Calculated properties

Within r2SCAN, Cd$_3$SbBrCl$_2$ in Pm, #6 is found to have a formation energy of -0.83 eV/atom.
Within r2SCAN, LaHf2CoIr in Cmcm is found to have a volume of 21.0 Å³/atom.
the Pd-Cu compound Pd$_3$Cu in Pmm2, #25 was studied in EAM (force field) (remark: without LO-TO splitting), where its highest zone-center phonon equals 217 cm-1.
Mo$_4$MgGeC$_2$ in P$\bar{6}$m2, #187 was studied in LDA, where its density of states within about 0.2 eV of the Fermi level equals 0.493 states/eV per atom.
the Cr-Ni compound CrNi$_2$ in P6$_3$/mmc, #194 (using the CrRh$_2$ cell parameters) was studied in r2SCAN (remark: doubtful), where its lowest optical phonon at the zone centre (negative if imaginary) equals -112.1 cm⁻¹.
Within LDA, the cesium rubidium thallium chloride CsRb$_2$TlCl$_6$ in R3, #146 is found to have a volume of 33.8 Å³/atom.
K$_2$SBr$_6$ in Fm$\bar{3}$m, #225 was studied in PET-MAD-S 1.6 (machine-learned potential), where its volume equals 30.6 Å³/atom.
NbPd in Pmma was studied in HSE06 (remark: without LO-TO splitting), where its highest zone-center phonon equals 219 cm-1.
K2ZrWO6 in Fm-3m was studied in WC (remark: doubtful), where its electron effective mass equals 0.45 m_e.
Within MACE-MPA-0 (machine-learned potential), CdHgC$_4$N$_4$Se$_3$S in P1, #1 is found to have a lowest optical phonon at the zone centre (negative if imaginary) of 31.22 cm⁻¹.
Cu$_2$MgTiS$_2$Se$_2$ in Fmm2, #42 was studied in HSE06, where its calculated band gap equals 1.77 eV.
Within r2SCAN, the magnesium cadmium sulfide MgCdS$_2$ in P$\bar{4}$m2, #115 is found to have a highest zone-centre vibration of the computed cell of 339.4 cm⁻¹ and an energy of mixing from MgS and CdS in the F-43m structure of 0.357 meV/atom.
Mo$_4$Se$_5$STe$_2$ in P1, #1 was studied in rVV10, where its volume equals 22.3 Å³/atom.
the Mg-Zn-Al compound Mg$_6$ZnAl in Pm$\bar{3}$, #200 was studied in PBEsol (remark: doubtful), where its density of states within about 0.2 eV of the Fermi level equals 0.318 states/eV per atom.
Within LDA, VSnS$_3$Se in P3m1, #156 is found to have a magnetic moment of 0.16 μB/atom.
Within r2SCAN+rVV10, MgGaInSe$_2$Te$_2$ in C2, #5 (remark: doubtful) is found to have a hole mass (harmonic mean over directions) of 0.289 m_e.